Calculated properties

compound	space group	system	method	result
MgZn5S6	#21	-	PET-MAD-S 1.6 (machine-learned potential)	lowest q = 0 optical phonon frequency ν_opt (minus sign if imaginary) 88.29 cm⁻¹
COSe	#160	+4.5% equibiaxial strain in (10-10), other strain components zero	rVV10	lowest q = 0 optical phonon frequency ν_opt (minus sign if imaginary) 77.24 cm⁻¹
MgHfNbAg	#99	-	PBEsol	lowest q = 0 optical phonon frequency ν_opt (minus sign if imaginary) 69.83 cm⁻¹; reflectance at 589 nm 61.01 %; refractive index at a wavelength of 589 nm 2.523; optical extinction coefficient at a wavelength of 589 nm 3.670; refractive index at a wavelength of 193 nm 1.214; optical extinction coefficient at a wavelength of 193 nm 1.969
La2InTe	#166	-	PBEsol	lowest q = 0 optical phonon frequency ν_opt (minus sign if imaginary) 92.86 cm⁻¹